| formula | symmetry | system | functional | remark | result |
|---|---|---|---|---|---|
| aqueous ligand exchange reaction [GeF₂(OH)₄]²⁻ + HF → [GeF₃(OH)₃]²⁻ + H₂O | - | - | PBE0-D3(BJ)/SMD//B3LYP-D4 with 12 explicit outer waters | not checked against measurements, and ωB97M-V/SMD's mean absolute error on binding constants is 1.8 log units | log K at 25 °C 5.8 |
| Mg at the Σ9 (111)/(-1-15)[1-10] asymmetric tilt grain boundary in fcc Cu | - | one solute atom per 1.00 nm² | DFT (PBEsol) | the same calculation in r2SCAN missed its lab check | segregation energy at the most stable site, relative to a substitutional site in bulk Cu (negative = favorable segregation) -0.49 eV |
| H-terminated Si(100)-(2×1) (one H per dimer atom) | - | Sn atom (in C6H18N3Sn; bonded to 3 N, and to Si of the surface) of the adsorbed product of the step Si-H* + Sn(NMe2)4 → Si-Sn(NMe2)3* + HNMe2, adsorbate coverage of 0.85 per nm² | r2SCAN ΔSCF on r2SCAN+rVV10 geometries | not checked against measurements; the product may have lower forms | core-level Sn 3d5/2 binding-energy shift (relative to Sn bonded to 4 N in gaseous Sn(NMe2)4) -1.29 eV; initial-state part of the Sn 3d5/2 shift (relative to Sn bonded to 4 N in gaseous Sn(NMe2)4) 0.29 eV; final-state (screening) part of the Sn 3d5/2 shift (relative to Sn bonded to 4 N in gaseous Sn(NMe2)4) -1.58 eV |
| MgAu₂Ga | P6₃/mmc | - | r2SCAN + spin-orbit coupling + Boltzmann transport | the same calculation in r2SCAN missed its lab check | ρph along the a axis at 673 K 17.4 μΩ-cm; c-axis phonon-limited resistivity at 673 K 49.0 μΩ-cm; orientationally averaged phonon-limited resistivity at 673 K 22.1 μΩ-cm |
| gas-phase dissociative electron attachment e⁻ + AlCl2(StBu) → AlCl2 + StBu⁻ | - | - | PBE0-D3(BJ)//ωB97X-D3(BJ) | not checked against measurements | 0 K thermochemical threshold energy 1.80 eV |
| the reactant complex of the gas-phase reaction Zr(N(CH3)2)4 + cyclo[NHSiH2NHSiH2] → Zr(NHSiH2NHSiH2N(CH3)2)(N(CH3)2)3 | - | singlet; second reactant: a molecular model of a silazane ring of two Si; surface modeled: silicon nitride | r2SCAN-D4//ωB97X-D3(BJ) | not checked against measurements; a structure keeps a stray imaginary mode | H − H(separated reactants) at 298 K -62.0 kJ mol⁻¹ |
| Ir4 cluster adsorbed on graphene | - | lowest-energy structure found, unreacted with the surface | DFT (PBEsol) | the same calculation in r2SCAN+rVV10 missed its lab check | average adatom–adatom binding energy per atom of the cluster, isolated-adatom reference (positive = attractive) 2.71 eV; single-atom removal energy, referenced to an isolated adatom on the surface 4.03 eV; E_form per atom (vs. bulk metal) 3.85 eV; average energy per atom needed to remove all atoms of the cluster from the surface to vacuum as free atoms 4.52 eV; ΔE of fission into supported clusters of size 2 and 2 3.81 eV |
| pristine Ir(111) | - | surface Ir atom (bonded to 9 Ir, and to C of the adsorbate; 0.2 Å above the adsorbate-free surface's top heavy atom) beside intact adsorbed CoCp(CO)2, adsorbate coverage of 0.98 per nm² | r2SCAN on r2SCAN+rVV10 geometries | partly dissociated, with a bond stretched by over 18%; at best metastable, as a reacted form is lower | Ir Bader charge (ground state) 0.03 e; atoms-in-molecules (AIM) charge on Ir with the core vacancy present and its charge counted -0.12 e |
| Al on a Ru site at the Σ9 (221)[11̄0] symmetric tilt grain boundary of CsCl-structured RuAl | - | substituting on the most compressed Ru site, one antisite atom per 0.80 nm² | r2SCAN meta-GGA | not checked against measurements; the antisite atom relaxes over 1 Å off that site | segregation energy relative to a substitutional site in bulk RuAl (negative = favorable segregation) -0.04 eV |
| bare TiN(100) | - | reaction Mo(PhEt)2 → Mo(PhEt)* + PhEt* (Mo(PhEt)2 = bis(ethylbenzene)molybdenum), 1.16 nm² cell, gas at 10 Pa | transition-state theory on rev-vdW-DF2//r2SCAN+rVV10 | this method missed its lab check on sticking probabilities; from a constrained structure, not a true saddle; with estimated vibrations | base-10 logarithm of the unimolecular rate constant from the adsorbed state in s⁻¹ at 250 °C 1.5 |
| O vacancy at the 180° domain wall on (213̄0) in wurtzite ZnO | - | IDB*-type boundary kinked every 2½ cells, advancing by displacement of its kinks, defect in the 0 charge state, 89 Å² of wall per defect | PBEsol on r2SCAN+rVV10 geometries | not checked against measurements | barrier to the wall stepping through the defect in the more favourable direction 0.366 eV; energy barrier for the domain wall to step through the defect in the harder direction 0.366 eV; largest overall uphill energy for the domain wall to get past the defect, easier of the two directions 0.584 eV; overall DW propagation barrier across the defect site (harder direction) 0.584 eV; Eb of the pristine domain wall (same wall area) 0.482 eV |
| alpha-quartz SiO2 | P3221 | interstitial O next to interstitial O, charge 0, spin 1, about C1 symmetry, nucleus: O with 1 O at 1.20 Å, part of the defect, 1.2 Å from the atom with the most spin | DD-PBE0 on HSE06 geometries | - | isotropic hyperfine interaction with the oxygen-17 nucleus -48.5 MHz; uniaxial hyperfine constant b of the oxygen-17 nucleus (A∥ = a + 2b) 45.1 MHz; quadrupolar coupling constant χ of oxygen-17 -8.81 MHz; Voronoi atomic spin population ρ 0.936 electrons |
| amorphous HfF₄ | - | reaction Hf* + 4 F* + PMe3(g) → Hf vacancy + HfF4(PMe3)(g) at a top Hf atom (originally bonded to 6 F), 1.39 nm² surface cell | r2SCAN+rVV10 | not checked against measurements; one site of one small amorphous model | total reaction energy per atom removed 2.00 eV |
| a single Cu adatom on Co(0001) with Ga in a quarter of its top layer | - | - | RPBE | the added element's arrangement is assumed | adatom–Co bond length (shortest) at the most stable site 2.45 Å; elevation above the unadsorbed surface's outermost atom at the energetically lowest site 1.56 Å; Bader charge at the preferred adsorption site 0.01 e; size of the adatom's Hirshfeld spin moment at its lowest-energy binding site 0.10 Bohr magnetons |
| CCCC dissociation into CCC and atomic C on the Al-terminated (001) surface of θ-CuAl₂ | - | - | optB88-vdW//rev-vdW-DF2 | not checked against measurements; the surface itself rearranges | ΔrE for separately adsorbed species 0.01 eV |
| gas-phase reaction YCp2I → YCp2 + I | - | - | a collision-limit estimate on PBE0-D3(BJ) | not checked against measurements | upper bound on log10(k∞/s⁻¹) at 200 °C -27.3; upper bound on log10(k∞/s⁻¹) at 300 °C -19.6; upper bound on log10(k∞/s⁻¹) at 400 °C -14.2 |
| InF₃ surface with (011̄2) orientation | - | reaction In(acac)2* + F* → In vacancy + InF(acac)2(g) at a top In atom (originally bonded to 6 F), 1.17 nm² surface cell | HSE06-D3(BJ)//r2SCAN+rVV10 | not checked against measurements; a state may be metastable; crowded by its periodic images | E_des of the etch product 3.91 eV |
| bare monoclinic HfO2(-111) | - | O atom (bonded to C, and to Hf of the surface) of intact adsorbed hexafluoroacetylacetone (enol), coverage 0.76 per nm² | r2SCAN ΔSCF on r2SCAN+rVV10 geometries | not checked against measurements; at best metastable, as a reacted form is lower | core-level O 1s binding-energy shift (relative to O bonded to C in gaseous Hhfac) -2.05 eV; initial-state part of the O 1s shift (relative to O bonded to C in gaseous Hhfac) -0.84 eV; final-state (screening) part of the O 1s shift (relative to O bonded to C in gaseous Hhfac) -1.21 eV |
| reaction RhCp(CO)2* + O* → RhCp(CO)* + CO2* on Rh(111) precovered with 10.2 O per nm² | - | surface cell area 1.57 nm² | harmonic transition-state theory on r2SCAN+rVV10//rev-vdW-DF2 | the same calculation in rev-vdW-DF2 missed its lab check on clean surfaces' barriers; the slab's lower magnetic state isn't used; may be too fast, as any rise to the separated fragments isn't counted | log10 of the forward rate constant in s⁻¹ at 200 °C, per site at unit coverages 0.0; log10 of the forward rate constant in s⁻¹ at 300 °C, per site at unit coverages 2.2; log10 of the forward rate constant in s⁻¹ at 400 °C, per site at unit coverages 3.8 |
| gas-phase electron-impact dissociative ionization (CF₃CO)₂O + e⁻ → CF₃CO⁺ + CF₃CO₂ + 2e⁻ | - | parent molecule: trifluoroacetic anhydride | PBE0-D3(BJ)//ωB97X-D3(BJ) | - | 0 K thermochemical threshold energy 12.42 eV |
| GaN | - | F_N center, defects of charge +2 at 1 × 10²⁰ cm⁻³, no scattering by free electrons or holes | HSE06 (partly with r2SCAN force constants) + T-matrix and Boltzmann transport | the same calculation in r2SCAN missed its lab check on dopants that give free carriers; the defect's scattering is probably a little low | lattice thermal conductivity perpendicular to the c axis at room temperature 122 W m⁻¹ K⁻¹; lattice thermal conductivity along the c axis at room temperature 111 W m⁻¹ K⁻¹ |
| wurtzite-type AlN containing Si at 6.25% of cation sites and charge-balancing cation vacancies at 2.08% of cation sites | - | zero stress, single Al₄₄Si₃N₄₈ SQS, homogeneous polarization switching via the nonpolar h-BN-like phase | r2SCAN meta-GGA | the same calculation in r2SCAN+rVV10 missed its lab check; real films switch at far lower fields | Ec,int from the path's maximum slope, forward direction 32.1 MV/cm; intrinsic switching field from the maximum slope of the energy path, backward 32.1 MV/cm |
| WCl₃ adsorbed on Si-terminated t-WSi₂(112) | - | - | detailed balance with unit sticking on optB88-vdW//rev-vdW-DF2 | the same calculation in rev-vdW-DF2 missed its lab check on binding energies | log10 of the rate constant for desorption in s⁻¹ at 200 °C -35.7; log10 of the rate constant for desorption in s⁻¹ at 300 °C -26.3; log10 of the rate constant for desorption in s⁻¹ at 400 °C -19.8 |
| amorphous oxide of In and Ga in the atomic ratio 1:1 | - | Ga atom (neighbours O at 1.85, 1.87 and 1.88 Å; H at 1.54 Å; nearest metal Ga at 3.00 Å; 1.54 Å from the defect) at an O vacancy holding one H (charge -1; as H on metal; the missing O was bonded to 2 In and 1 Ga; nearest metals In at 1.8 Å, In at 2.1 Å, Ga at 2.1 Å, In at 3.7 Å and Ga at 3.7 Å) | r2SCAN meta-GGA | such values missed their lab check; a learned potential made the glass; metals trap two of the electrons, and in HSE06 such forms are almost never as stable as charge +1 | NQCC C_Q for Ga-71 -23.8 MHz; asymmetry ηQ of the quadrupole coupling tensor 0.64 |
| 180° domain wall on (100) in polar orthorhombic (Pca21) Hf₀.₅Zr₀.₅O₂ | - | with the tetragonal pattern reversed and the polar layers in register, cations ordered in planes that alternate along c, at -1% biaxial strain across the polar axis | r2SCAN meta-GGA | not checked against measurements | σDW 228.4 mJ/m²; wall-migration energy barrier for a single step of the entire wall, with O moving across the cation plane 38.4 mJ/m²; polarization jump across the wall, with O passing through the cation plane 135.1 μC/cm2 |
| a-HfO₂-coated a-Al₂O₃ | - | Al atom (bonded to 4 O at 1.77 to 1.86 Å; 0.9 Å into the amorphous Al2O3 from the interface) in a stack | r2SCAN ΔSCF on HSE06 geometries | atoms' shifts narrowly missed their lab check; one small model of the interface; the frozen core made Al's shifts 12% off in test molecules | Al 2p binding energy shift relative to the average inside the amorphous Al₂O₃ 0.13 eV |
| beta-Si3N4 | P63/m | Al on Si's site next to interstitial O, charge +1, spin 1, about C1 symmetry, nucleus: N with 2 Si at 1.77 to 1.78 Å and 1 Al at 1.88 Å, with the most spin | HSE06 hybrid DFT | - | a_iso(¹⁴N) 11.9 MHz; dipolar hyperfine coupling T of ¹⁴N (A∥ = A_iso + 2T) 16.4 MHz; e²Qq/h (¹⁴N) 3.66 MHz; asymmetry of the EFG tensor 0.47; Voronoi atomic spin population ρ 0.658 electrons; local s-channel spin population (PAW-sphere projection) 0.017 electrons |
| Mo(N(CH₃)₂)4* → Mo(CH₃NCH₂)(N(CH₃)₂)3* + H* on Si-precovered Mo(110) (14.3 Si/nm²) | - | surface cell area 1.75 nm² | harmonic transition-state theory on RPBE//rev-vdW-DF2 | - | log10 of the reaction probability per gas-surface collision at 300 °C -11.4 |
| Ni₂Al₃(0001) slab | P3̄m1 | outer planes as cut: Al/Ni/Al/Al at depths of 0.0/0.7/1.7/3.2 Å, axes: 4.0 × 4.0 × 4.9 Å | optB88-vdW//rev-vdW-DF2 | not checked against measurements | γ_surf (at mid-range chemical potentials) 1.90 J/m^2 |
| aqueous cleavage of the Si-O bond of Si(OH)2-O in the ring Si(OH)2O(SiH2O)3 (a cluster model of SiO2) by water | - | associative mechanism, in pure water, 3 extra water molecules treated explicitly | ωB97M-V/C-PCM//B3LYP-D4 | this method missed its lab check; in ωB97M-V/SMD it lies below a neighboring minimum, so is no barrier from that side | free energy of the second transition state (2 hydrogen transfers) with respect to the isolated reactants at 25 °C 91.1 kJ mol⁻¹; ΔG(TS3, Si–O cleavage + H transfer) vs. separated reactants at 25 °C 90.4 kJ mol⁻¹ |
| a-In–Ga–Zn–O with cation ratio In:Ga:Zn = 5:1:3 | - | H atom (neighbours Zn at 1.69 Å (which has 4 O), In at 2.20 Å (5 O); nearest O at 2.42 and 2.42 Å) with the most spin in its sphere at interstitial H (charge 0; as H on metal; nearest metals Zn at 1.7 Å, In at 2.2 Å, Zn at 2.6 Å, Ga at 3.0 Å and Ga at 3.2 Å) | LAK on r2SCAN geometries | a learned potential made the glass; the structure isn't a minimum in HSE06; this form is never the stable one in HSE06 | l = 0 component of the spin population in the atom's PAW augmentation sphere 0.221 electrons |
| amorphous InGaZnO4 | - | Ga atom (bonded to 4 O; 3.84 Å from the defect) at an O vacancy (charge +2; the missing O was bonded to 2 Ga and 1 Zn; nearest metals Zn at 1.9 Å, Ga at 2.1 Å, Ga at 2.7 Å, In at 3.6 Å and Ga at 3.8 Å) | r2SCAN meta-GGA | not checked against measurements; a learned potential made the glass; includes a lasting rearrangement of the glass; without the cell's charged background, about 0.2 eV higher per unit of positive charge; with the core hole its sign may differ | Ga 1s binding energy shift without final-state effects, relative to the Ga average in the defect-free film 0.03 eV; initial-state gallium 1s core-electron binding energy minus that of the same atom without the defect -0.17 eV |